{"formula": "amorphous SiO2 with 4.1 OH per nm²", "case": "band of the C-C stretch of CH bonded to two C and Hf (mixed with the skeletal bend at Hf bonded to five C, two N and O; the lower in wavenumber of 2 such; one mode per cell) at the reacting site before the step O-H* + O-Hf(C5H5)(NMe2)2* → (O)2Hf(C5H5)(NMe2)* + HNMe2 (earlier: HfCp(NMe2)3 binds at O-H and loses NMe2 as HNMe2), 1.5 nm² cell", "xc": "rev-vdW-DF2", "remark": "not checked against measurements; one small patch, and a learned potential made the glass", "IR intensity per cell from the dynamic dipole normal to the surface [km/mol]": 0.1}
{"formula": "amorphous In-Ga-Zn oxide (In:Ga:Zn = 5:1:6)", "case": "In atom (neighbours O at 2.14, 2.15, 2.16, 2.18, 2.20 and 2.33 Å; nearest metal Zn at 3.13 Å; 5.2 Å from the defect) at an O vacancy (charge +1; the missing O was bonded to 2 In and 2 Zn; nearest metals In at 2.0 Å, Zn at 2.0 Å, In at 2.5 Å, Zn at 2.7 Å and Zn at 3.1 Å)", "xc": "LAK on r2SCAN geometries", "remark": "not checked against measurements; a learned potential made the glass; it may ionize in a larger cell; the isotropic part lacks core polarization; this form is never the stable one in HSE06", "¹¹⁵In Fermi contact hyperfine coupling [MHz]": 249, "smallest-magnitude eigenvalue of the In-115 hyperfine matrix [MHz]": 243, "¹¹⁵In hyperfine interaction along the principal axis of second-strongest coupling [MHz]": 243, "¹¹⁵In hyperfine interaction along the principal axis of strongest coupling [MHz]": 261}
{"formula": "gas-phase reaction ReO3H → ReO3 + H", "xc": "a collision-limit estimate on ωB97M(2)//PBE0-D3(BJ)", "remark": "not checked against measurements", "upper limit of log10 k∞ (k∞ in s⁻¹) at 200 °C": -20.8, "upper limit of log10 k∞ (k∞ in s⁻¹) at 300 °C": -14.2, "upper limit of log10 k∞ (k∞ in s⁻¹) at 400 °C": -9.6}
{"formula": "polar orthorhombic (Pca21) HfO2 with Al on 6.25% of the cation sites and compensating vacancies on 1.56% of the O sites", "case": "(001) film, +1% biaxial strain, one Hf30Al2O63 SQS", "xc": "r2SCAN+rVV10", "Z*(Al), mean [e]": 3.33, "Z*(Hf), mean [e]": 5.15, "Z*(O), mean [e]": -2.56}
{"formula": "GaEt3 adsorbed on bare monoclinic HfO2(-111)", "case": "coverage 0.76 × 10¹⁴ cm⁻², molecular state", "xc": "rev-vdW-DF2//r2SCAN+rVV10", "remark": "not checked against measurements", "energy of adsorption, negative when adsorption is favorable [eV]": -1.46}
{"formula": "amorphous-phase InGaZnO4", "case": "In atom (bonded to 5 O at 2.11 to 2.28 Å), no defects, quench #8", "xc": "r2SCAN", "remark": "such values missed their lab check, which had only other elements; a learned potential made the glass", "¹¹⁵In quadrupolar coupling constant C_Q [MHz]": 233, "η (EFG)": 0.88}
{"formula": "gaseous GaF2Br", "xc": "ωB97M-V//r2SCAN+rVV10", "remark": "only r2SCAN+rVV10 has a lab check's verdict", "energy change on forming the dimer from two monomers, per dimer [eV]": -1.72}
{"formula": "non-crystalline In-Zn oxide of metal composition In:Zn = 1:1", "case": "O atom (bonded to 3 In; to 4 In without the defect; 3.81 Å from the defect) at interstitial H (charge -1; as a hydroxyl; nearest metals In at 2.6 Å, In at 2.6 Å, Zn at 2.7 Å, In at 2.7 Å and Zn at 2.7 Å)", "xc": "r2SCAN", "remark": "not checked against measurements; a learned potential made the glass; the structure isn't a minimum in HSE06; it may ionize in a larger cell; metals trap two of the electrons, and in HSE06 such forms are almost never as stable as charge +1; includes a lasting rearrangement of the glass; without the cell's charged background, about 0.2 eV higher per unit of positive charge; with the core hole its sign may differ", "initial-state contribution to the O 1s binding energy shift from the average over O atoms in the defect-free film [eV]": -0.30, "defect-induced initial-state shift in the O 1s binding energy of the same atom [eV]": -0.14}
{"formula": "gas-phase dissociative ionization e⁻ + ZnPh → Zn⁺ + Ph + 2 e⁻", "xc": "r2SCAN-D4//ωB97X-D3(BJ)", "remark": "not checked against measurements", "thermochemical reaction threshold ΔE(0 K) [eV]": 10.49}
{"formula": "EtOH adsorbed on Co(0001), with a full layer of H in fcc hollows", "case": "coverage 1.19 × 10¹⁴ cm⁻², molecular state", "xc": "vdW-DF2", "remark": "not checked against measurements", "energy of adsorption, negative when adsorption is favorable [eV]": -0.29}
{"formula": "amorphous In-Ga-Zn oxide (In:Ga:Zn = 10:1:1)", "case": "O atom (bonded to 3 In; 3.08 Å from the defect) at an O vacancy (charge 0; the missing O was bonded to 3 In; nearest metals In at 1.8 Å, In at 1.8 Å, In at 3.0 Å, In at 3.2 Å and In at 3.5 Å)", "xc": "r2SCAN", "remark": "such values missed their lab check; a learned potential made the glass", "C_Q (e²qQ/h) of ¹⁷O [MHz]": 5.03, "η (EFG)": 0.42}
{"formula": "(Zn, Ti)-codoped w-AlN with Zn on 12.5% and Ti on 12.5% of cation sites", "case": "zero stress, single Al36Zn6Ti6N48 SQS, lowest-energy unconstrained switching path found, 48 f.u. reversed", "xc": "HSE06 on r2SCAN+rVV10 geometries", "remark": "not checked against measurements", "polarisation switching barrier [meV per formula unit]": 73.8}
{"formula": "Si", "case": "C_Si, neutral charge state", "xc": "HSE06 (partly with r2SCAN force constants) + T-matrix and Boltzmann transport", "remark": "the same calculation in r2SCAN missed its lab check", "critical defect density n_c for a 10% loss of lattice thermal conductivity (LTC) at room temperature [cm⁻³]": 2.1e+19, "critical defect density n_c for a 50% loss of lattice thermal conductivity (LTC) at room temperature [cm⁻³]": 4.9e+20}
{"formula": "He + V system (two neutral atoms in free space)", "case": "most stable electronic state found within the spin-unrestricted approach", "xc": "scalar-relativistic CCSD(T)", "remark": "unlike r2SCAN's", "difference between the numbers of majority- and minority-spin electrons at 1.5 Å": 3, "difference between the numbers of majority- and minority-spin electrons at 2.4 Å": 3}
{"formula": "the aqueous cleavage of the B-F bond of [B(OH)F2-F]⁻ by acid hydrolysis with H3O⁺", "case": "3 further explicit waters, etchant at 1 mol/L, dissociative path", "xc": "r2SCAN-D4/SMD//B3LYP-D4", "remark": "this method missed its lab check; no saddle was found, so a constrained structure stands in for it", "ΔG‡(TS2) with respect to the separated reactants for B–O bond formation at 25 °C [kJ/mol]": 65.7}
{"formula": "amorphous In-Ga-Zn-O (In:Ga:Zn = 2:1:1)", "case": "O atom (of a hydroxyl; neighbours Zn at 2.01 Å (which has 4 O), In at 2.22 Å (6 O), In at 2.37 Å (7 O); H at 0.967 Å; 0.97 Å from the defect) at interstitial H (charge +1; as a hydroxyl; nearest metals Zn at 2.3 Å, In at 2.6 Å, In at 2.7 Å, In at 2.9 Å and In at 2.9 Å)", "xc": "HSE06 on r2SCAN geometries", "remark": "such values missed their lab check; a learned potential made the glass", "C_Q (e²qQ/h) of ¹⁷O [MHz]": -6.90, "η (EFG)": 0.39}
{"formula": "reactant-side complex (gas-phase protolysis, RhF6 + N2H4 → Rh(NH2NH)F5 + HF)", "case": "2S + 1 = 4", "xc": "PBE0-D3(BJ)//ωB97X-D3(BJ)", "remark": "not checked against measurements", "enthalpy minus the summed enthalpies of the isolated reactants, all at 298 K [kJ/mol]": -314.7}
{"formula": "rutile TiO2", "sg": "P42/mnm", "case": "Zn on Ti's site, charge -2", "xc": "r2SCAN", "O Bader charge averaged over 2 atoms located 2.0 Å from the center of the defect [e]": -1.14, "O Bader charge averaged over 4 atoms located 2.1 Å from the center of the defect [e]": -1.15, "Ti Bader charge averaged over 2 atoms located 2.9 Å from the center of the defect [e]": 2.34, "O Bader charge averaged over 4 atoms located 3.5 Å from the center of the defect [e]": -1.18, "Ti Bader charge averaged over 3 atoms located 3.5 Å from the center of the defect [e]": 2.33}
{"formula": "polar o-phase (Pca21) Hf0.5Zr0.5O2 (010) film with 6 layers of metal ions and vacuum on both sides", "case": "polar axis c, Hf and Zr in alternate planes, with 1 × (3 O replaced by 2 N) on each face per 27 Å² cell", "xc": "LDA on r2SCAN+rVV10 geometries", "remark": "not checked against measurements", "E_surf (mean of both faces, relative to the crystal and free NH3 and H2O at 0 K) [J m⁻²]": 5.0, "energy with respect to the bulk monoclinic (P21/c) phase and isolated NH3 and H2O molecules at 0 K [meV per cation]": 1428.7, "E(parent bulk) − E(monoclinic P21/c bulk) [meV per cation]": 43.3, "net energy cost per swap of 3 O in the bare film for 2 N, supplied by NH3 with loss of H2O (negative if downhill) [eV]": 4.956, "magnitude of the vacuum potential step across the slab [eV]": 1.25}
{"formula": "the gas-phase reaction Mo(NH2)4 → Mo(NH2)3 + NH2", "xc": "PBE0-D3(BJ)", "remark": "not checked against measurements", "ΔH_diss(298 K) of the bond [kJ/mol]": 281.5, "reaction entropy change at 298 K, 1 bar [J/(mol K)]": 184}
{"formula": "single Ir adatom on Ir(111) with 25% of the surface-layer atoms replaced by In", "xc": "r2SCAN+rVV10", "remark": "this method missed its lab check on metal adatoms; the added element's arrangement is assumed", "ΔE_ads from the free atom (negative = exothermic) [eV]": -5.431}
{"formula": "β-Ga2O3", "case": "Sn_Ga, direction-averaged, octahedral Ga position, defect charge +1, carrier scattering of phonons omitted", "xc": "PBEsol (partly with r2SCAN force constants) + T-matrix and Boltzmann transport", "remark": "the same calculation in r2SCAN missed its lab check on dopants that give free carriers; the defect's scattering is probably a little low", "lattice contribution to the thermal conductivity at room temperature with 1 × 10¹⁷ defects per cm³ [W/mK]": 17.0, "lattice thermal conductivity κ_L (300 K, 1e18 defects/cm³) [W/mK]": 17.0, "κ_lat(300 K) at a defect concentration of 1×10¹⁹ cm⁻³ [W/mK]": 16.9, "lattice contribution to the thermal conductivity at room temperature with 1 × 10²⁰ defects per cm³ [W/mK]": 16.0, "κ_lat(300 K) at a defect concentration of 1×10²¹ cm⁻³ [W/mK]": 11.7}
{"formula": "the aqueous cleavage of the Si-N bond of Si(NH2)3-N(CH3)SiH3 (a cluster model of SiCN) by HF with H3O⁺", "case": "3 further explicit waters, etchant at 1 mol/L, its parts already together, associative path", "xc": "ωB97M-V/C-PCM//B3LYP-D4", "remark": "this method missed its lab check; in ωB97M-V/SMD it lies below a neighboring minimum, so is no barrier from that side", "ΔG(TS4) vs. separated reactants (H transfer, 25 °C) [kJ/mol]": -122.2}
{"formula": "one Bi atom on free-standing monolayer 1H-NbS2 with two S vacancies, one in each face and as close as they can be", "xc": "rev-vdW-DF2", "remark": "the same calculation in r2SCAN+rVV10 missed its lab check", "E_ads at the most favorable site, referenced to the isolated atom, positive for binding [eV]": 3.40, "E_TS − E_free atom for penetration through the sheet [eV]": -1.30, "adsorption energy at the most stable site relative to bulk Bi, negative if more stable than the bulk [eV]": -0.62, "transition-state energy for passing through the sheet, relative to bulk Bi [eV]": 1.48, "lowest-energy-site energy with respect to an adatom on the pristine monolayer [eV]": -0.56, "transition-state energy for passing through the sheet, relative to an adatom on the pristine sheet [eV]": 1.54}